Computed values

gas-phase reaction MoOCl$_{3}$I + HI → MoOCl$_{2}$I$_{2}$ + HCl
functional: transition-state theory with Eckart tunneling on PBE0-D3(BJ)//ωB97X-D3(BJ)
remark: the same calculation in ωB97M-V missed its lab check on rates
log10 of the high-pressure-limit rate constant (cm³ molecule⁻¹ s⁻¹) at 100 °C: -19.6
log10 of the high-pressure-limit rate constant (cm³ molecule⁻¹ s⁻¹) at 200 °C: -18.4
log10 of the high-pressure-limit rate constant (cm³ molecule⁻¹ s⁻¹) at 300 °C: -17.6
log10 of the high-pressure-limit rate constant (cm³ molecule⁻¹ s⁻¹) at 400 °C: -17.0

amorphous Ga-Zn oxide (Ga:Zn = 1:2), O atom (bonded to 2 Ga and 1 Zn; 3.38 Å from the defect) at an O vacancy holding two H (charge +2; as one H on metal and a hydroxyl; the missing O was bonded to 1 Ga and 3 Zn; nearest metals Zn at 1.7 Å, Zn at 2.0 Å, Zn at 2.9 Å, Ga at 3.0 Å and Zn at 3.1 Å)
functional: r2SCAN
remark: not checked against measurements; a learned potential made the glass; includes a lasting rearrangement of the glass; without the cell's charged background, about 0.2 eV higher per unit of positive charge; with the core hole its sign may differ
O 1s binding energy shift in the initial-state approximation, relative to the O mean in the pristine film: -0.09 eV
initial-state O 1s core-level binding energy shift relative to the same atom in the defect-free structure: -0.19 eV

clean anatase TiO$_{2}$(101), surface O atom (bonded to 3 Ti, and to Hf of the adsorbate; 0.8 Å below the adsorbate-free surface's top heavy atom) beside intact adsorbed HfCl4, adsorbate coverage of 0.86 per nm²
functional: r2SCAN on r2SCAN+rVV10 geometries
ground-state Bader charge of O: -1.21 e
q$_{Bader}$(O) with the core hole (hole charge included): -0.79 e

gaseous V(O)Me2, name: dimethyloxovanadium
functional: binary-encounter-Bethe (BEB) theory on G0W0 levels//ωB97X-D3(BJ)
remark: not checked against measurements
total electron-impact ionization cross section at 70 eV: 12.2 Å²
total electron-impact ionization cross section at 100 eV: 12.0 Å²
total electron-impact ionization cross section at 200 eV: 9.83 Å²
total electron-impact ionization cross section at 500 eV: 5.93 Å²
total electron-impact ionization cross section at 1000 eV: 3.64 Å²

Rh (Fm-3m), Sc migration by the vacancy mechanism, on Rh's site, paired with a vacancy of Rh
functional: PBEsol on r2SCAN geometries
remark: the same calculation in r2SCAN missed its lab check on differences between solutes
intrinsic diffusion activation energy (equilibrium vacancies): 3.98 eV
extrinsic diffusion activation energy (fixed vacancy concentration): 1.82 eV

h-BN (P6$_{3}$/mmc), aluminum–aluminum complex (AlB–AlB), at the measured lattice, charge +1, spin 1/2, about C2 symmetry, nucleus: B with 3 N at 1.43 to 1.45 Å, 3.7 Å from the atom with the most spin, mean of 2 alike
functional: PBEsol on HSE06 geometries
isotropic ¹¹B hyperfine coupling constant: 0.58 MHz
dipolar hyperfine coupling T of ¹¹B (A∥ = a$_{iso}$ + 2T): 0.62 MHz
nuclear quadrupole coupling constant of ¹¹B: 3.48 MHz
atomic spin population (Voronoi partitioning): 0.001 electrons

a 5-atom Mn cluster on a free monolayer of MoS2, with one top S in 16 missing, unreacted with the surface
functional: rev-vdW-DF2
remark: the same calculation in r2SCAN+rVV10 missed its lab check; rests on an intact structure that is metastable against reacting with the surface; the flat form isn't level
energy of the non-flat (heaped or upright) geometry referenced to the flat-lying geometry: -1.03 eV

a-InGaO (In:Ga = 1:5), Ga atom (bonded to 4 O; 3.88 Å from the defect) at interstitial H (charge -1; as H on metal; nearest metals Ga at 1.5 Å, Ga at 2.6 Å, Ga at 2.7 Å, In at 2.8 Å and Ga at 3.1 Å)
functional: r2SCAN
remark: such values missed their lab check; a learned potential made the glass; usually not the lowest form at this charge; includes a lasting rearrangement of the glass
⁷¹Ga quadrupolar coupling constant C_Q: -16.7 MHz
EFG asymmetry parameter η: 0.40

germanium adatom on rhenium (0001)
functional: transition-state theory on PBEsol with r2SCAN+rVV10's prefactor
remark: the same calculation in r2SCAN+rVV10 missed its lab check on barriers; only a scale, as the barrier is under 3 kT
per-path rate constant for hopping in the lowest-barrier direction at 400 °C: 1.3e+11 s⁻¹

abstraction Nb(CH$_{3}$)$_{3}$Cl$_{2}$(g) + NH$_{2}$(g) → Nb(CH$_{2}$)(CH$_{3}$)$_{2}$Cl$_{2}$(g) + NH$_{3}$(g)
functional: r2SCAN-D4//ωB97X-D3(BJ)
remark: the same calculation in ωB97M-V missed its lab check on activation energies
ΔH‡(298 K) relative to separated reactants on the doublet surface: 0.9 kJ mol⁻¹

clean (100) surface of TiN, N atom (bonded to H and 2 C, and to Ti of the surface) of intact adsorbed HNEtMe, adsorbate coverage of 0.86 per nm²
functional: r2SCAN ΔSCF on r2SCAN+rVV10 geometries
remark: not checked against measurements; the hole is probably overscreened in this small cell
core-level N 1s binding-energy shift (relative to N bonded to H and 2 C in gaseous HNEtMe, after adding the adsorbate-free surface's work function): -0.93 eV
final-state (screening) part of the N 1s shift (relative to N bonded to H and 2 C in gaseous HNEtMe, after adding the adsorbate-free surface's work function): -2.45 eV

rock salt ZnO with Na on 8.33% of the cation sites and Sc on 8.33% of the cation sites, stress-free, one quasi-random Zn40Na4Sc4O48 cell
functional: PBEsol
remark: the same calculation in r2SCAN+rVV10 missed its lab check
ΔE relative to wurtzite: 95.0 meV per formula unit

amorphous InGaZnO$_{4}$ surface model (OH coverage = 6.9 nm⁻²), band of the rock of CH3 bonded to Si (the higher in wavenumber of 2 such; 2 modes per cell) at the reacting site after the step O-H* + O-SiMe2(NMe2)* → (O)2SiMe2* + HNMe2 (earlier: SiMe2(NMe2)2 binds at O-H and loses NMe2 as HNMe2), simulation cell of 1.2 nm²
functional: rev-vdW-DF2
remark: such values missed their lab check in r2SCAN+rVV10; one small patch, and a learned potential made the glass; the product may have lower forms
intensity-weighted ⟨ν̃_harm⟩: 814 cm^-1

a free-standing (101) film of 6 cation layers cut from anatase (I41/amd) TiO2, 2×1 cell, bare, doped with 2 Gd for Ti and 1 O vacancy per 39 Å² cell, dopants in the second cation layer
functional: r2SCAN+rVV10
remark: not checked against measurements
avg. effective CN of Gd: 5.6
average Gd bond length: 2.279 Å
average Bader effective charge of Gd: 2.16 e
closest Gd···Gd contact distance: 3.53 Å
shortest Gd–vacancy distance d(Gd–V_O): 0.70 Å
average change in bond vectors far from the dopants: 0.04 Å

bare iridium (111) substrate, band of the antisymmetric C-H stretch of CH3 bonded to Si (4 modes per cell) at the reacting site after the step SiMe3* → SiMe2* + Me* (earlier: SiMe3(NMe2) dissociates at its bond to NMe2), simulation cell of 1.0 nm²
functional: rev-vdW-DF2
remark: not checked against measurements; the product may have lower forms
IR band intensity per simulation cell (electric field along the surface normal): 8.8 km/mol

AlN, carbon–beryllium complex (CN–BeAl), charge -1, spin 1/2, about C3v symmetry, nucleus: Be with 3 N at 1.77 Å, part of the defect, 2.2 Å from the atom with the most spin
functional: HSE06
isotropic part of the beryllium-9 hyperfine coupling tensor: -2.27 MHz
axial hyperfine constant (A∥ − a$_{iso}$)/2 of the ⁹Be nucleus: -2.24 MHz
C$_{Q}$(⁹Be): 1.35 MHz
EFG asymmetry parameter η: 0.00
atomic spin population (Voronoi partitioning): 0.094 electrons
net s-electron spin within the atom's projector augmented-wave sphere: 0.002 electrons

amorphous In-Ga-Zn-O (In:Ga:Zn = 5:1:6), without defects
functional: r2SCAN
remark: such values missed their lab check, which had only other elements; a learned potential made the glass
mean absolute ¹¹⁵In quadrupolar coupling constant C_Q averaged over 7 quenched samples: 196 MHz
smallest site-averaged ¹¹⁵In C_Q magnitude among 7 quenched models: 183 MHz
largest site-averaged ¹¹⁵In C_Q magnitude among 7 quenched models: 220 MHz
1σ spread in mean magnitude of C_Q for ¹¹⁵In between 7 independently quenched samples: 12 MHz

triclinic Ge$_{4}$Se$_{3}$S (P$\bar{1}$), gold interstitial defect (Au$_{i}$), chemically ordered alloy
functional: r2SCAN+rVV10 with HSE06 band edges + a hydrogenic model with r2SCAN's band mass
remark: a lower state may be missing; spin-orbit coupling matters here, and is left out; less sure for a partly filled d or f shell
(0/+1) charge transition level above the VBM: 1.44 eV
(0/+1) charge transition level below the CBM: 0.01 eV

bilayer of GaSe-type GaInTe2 (Te-Ga-In-Te from the bottom) on GaSe-type GaInTe2 (Te-In-Ga-Te from the bottom) in AbbA AbbA stacking, stacking sequence read from the bottom up, capital letters denote anions
functional: rev-vdW-DF2
remark: not checked against measurements; sensitive to the choice of valence shells
total energy minus that of the AbbA BccB stacking sequence: 100.02 meV per unit cell
interlayer spacing d (between the facing atomic planes): 4.215 Å

amorphous silicon oxycarbide with 9% C and no H (modelled as Si42C10O64), reaction Si-C + HBr → Si-Br + H-C of one molecule with one Si-C bond, at one 1.85 Å bond picked as typical, with the attacked Si bonded to 3 O and 1 C, and the leaving C to 4 Si at angles of 106°, 114° and 122° to the bond
functional: r2SCAN+rVV10
remark: the glass is a bond-switching model; the highest of 3 saddles; rough, as the saddle's unstable mode wasn't resolved; a higher saddle may lie on the way; the search may have missed a lower form
zero-point vibrational energy (ZPVE) correction to the saddle-point energy relative to the free molecule and the gas-free glass: 0.11 eV

atomic H adsorbed on Mo(110) precovered with 1.7 PhMe per nm², A = 1.75 nm²
functional: rev-vdW-DF2
remark: the search may have missed a lower arrangement of the layer
adsorbate net charge from Bader charge analysis: -0.47 e
adsorption-induced work function shift Δφ: 0.01 eV
maximum harmonic vibrational wavenumber of the adsorbate: 1125 cm^-1

alpha-quartz SiO$_{2}$, zirconium–germanium complex (ZrSi–GeSi), charge state -1, total spin 1/2, approximate point group C1
functional: PBEsol on HSE06 geometries
remark: a lower, rearranged state exists
total spin population on the Ge atoms: 0.49 electrons
total spin population on the O atoms: 0.47 electrons
total spin population on the Si atoms: 0.03 electrons
total spin population on the Zr atoms: 0.01 electrons

a regular Si atom (as a self-trapping site) near the interface of SiO2 on Si3N4, 5.4 Å into the amorphous Si3N4 from interface 1, at a site bonded to 4 N
functional: r2SCAN
remark: one site in one model; the glass itself may hold the carrier; the carrier is trapped on other atoms nearby; not converged with the cell's size; the same calculation in HSE06 missed its lab check
E(-1/-2) − E$_{V}$, with E$_{V}$ of amorphous Si$_{3}$N$_{4}$: 3.43 eV

surface reaction SiHCl$_{3}$_ad → SiHCl$_{2}$_ad + Cl_ad on Si-terminated NiSi$_{2}$(111) in the presence of 15.6 coadsorbed Ni per nm², A = 1.15 nm²
functional: harmonic transition-state theory on RPBE//rev-vdW-DF2
remark: may be too fast, as any rise to the separated fragments isn't counted; a reactant or product has no intact minimum
lg(k$_{rev}$/s⁻¹) at 300 °C, site-normalised, unit coverages: 7.5

Ni in fcc Cu (at the Σ5 (001) twist GB), boundary loaded with 1.56 solute atoms per nm²
functional: r2SCAN
remark: this method missed its lab check; the solute's site lies off the boundary plane
lowest segregation energy E$_{seg}$,min with respect to the most stable solute site in bulk Cu (negative if bound): 0.01 eV

ZrO$_{2}$(001) (monoclinic, hydroxylated, bridging OH at 7.5 nm⁻²), N atom (in C12H29N3Ta; bonded to 2 C and Ta, and to Zr of the surface) of the adsorbed product of the step O-H* + Ta(NtBu)(NEt2)3 → O-Ta(NtBu)(NEt2)2* + HNEt2, adsorbate coverage of 0.93 per nm²
functional: PBEsol ΔSCF on r2SCAN+rVV10 geometries
remark: not checked against measurements; the product may have lower forms
core-level N 1s binding-energy shift relative to N bonded to 2 C and Ta in gaseous Ta(NtBu)(NEt2)3: -0.31 eV

amorphous In-Ga-Zn-O (In:Ga:Zn = 3:2:1), In atom (neighbours O at 1.98, 2.09, 2.12, 2.20 and 2.29 Å; nearest metal Ga at 2.93 Å; 2.26 Å from the defect) at an O vacancy (charge +2; the missing O was bonded to 1 In, 2 Ga and 1 Zn; nearest metals In at 2.3 Å, Zn at 2.4 Å, Ga at 2.6 Å, Ga at 2.7 Å and Ga at 3.1 Å)
functional: HSE06 on r2SCAN geometries
remark: such values missed their lab check, which had only other elements; a learned potential made the glass
¹¹⁵In nuclear quadrupole coupling constant (C_Q): 329 MHz
EFG asymmetry parameter η: 0.57

an Al vacancy near the interface of Si3N4 on the polar faces of Al0.25Ga0.75N, 5.8 Å into the Al0.25Ga0.75N from interface 1, the metal face, (0001), of Al0.25Ga0.75N against Si3N4, at a site bonded to 4 N
functional: HSE06
remark: one site in one model; a metastable level; the defect moves or rebonds away from this site; this method missed its lab check
thermodynamic charge-state transition energy (+3/+2) from the valence band top of Al$_{0.25}$Ga$_{0.75}$N: 1.18 eV
(+3/+2) charge transition level below the CBM of Al$_{0.25}$Ga$_{0.75}$N: 2.54 eV
E(+3/+2) − E$_{V}$, with E$_{V}$ of amorphous Si$_{3}$N$_{4}$: 0.36 eV
(+3/+2) charge transition level below the CBM of amorphous Si$_{3}$N$_{4}$: 4.09 eV
thermodynamic charge-state transition energy (+2/+1) from the valence band top of Al$_{0.25}$Ga$_{0.75}$N: 1.03 eV
(+2/+1) charge transition level below the CBM of Al$_{0.25}$Ga$_{0.75}$N: 2.69 eV

galena (PbS) (Fm$\bar{3}$m), hydrogen interstitial defect (H$_{i}$)
functional: r2SCAN+rVV10
hydrogen Bader net charge at a total defect charge of +1: -0.04 e
hydrogen Bader net charge at a total defect charge of -1: -0.46 e

a free-standing (001) film of 6 cation layers cut from monoclinic (P21/c) Hf0.5Zr0.5O2, Hf and Zr in alternate planes, 2×1 cell, bare, doped with 1 Y for Hf and 1 interstitial H per 53 Å² cell, dopants in the second cation layer at the face with the lower vacuum level before doping
functional: r2SCAN+rVV10
remark: not checked against measurements; includes a move of the H to the surface; the k-mesh can miss a band edge
IP (face with the higher vacuum level prior to doping): 8.11 eV
IE at the face with the lower vacuum level in the undoped film: 6.25 eV
χ at the face whose vacuum level was higher before doping: 4.23 eV
EA of the face with the lower vacuum level before doping: 2.37 eV
calculated bandgap energy (counting any surface states): 3.9 eV

MoBr$_{4}$ + (CH$_{3}$)$_{3}$CNH$_{2}$ → Mo((CH$_{3}$)$_{3}$CNH)Br$_{3}$ + HBr (protonolysis, gas phase)
functional: r2SCAN-D4//ωB97X-D3(BJ)
remark: the same calculation in ωB97M-V missed its lab check on activation energies
enthalpy of activation at 298 K (triplet pathway, from separated reactants): 30.4 kJ mol⁻¹

the reaction SiH3CH3* → SiH2CH3* + H* on Si-terminated CoSi2(111) precovered with 16.1 Si per nm², 1.12 nm² cell
functional: r2SCAN+rVV10//rev-vdW-DF2
remark: the same calculation in rev-vdW-DF2 missed its lab check on clean surfaces' barriers; it binds differently on the clean surface
ΔE$_{a}$,app (covered − clean), with gas-phase reference states: 0.30 eV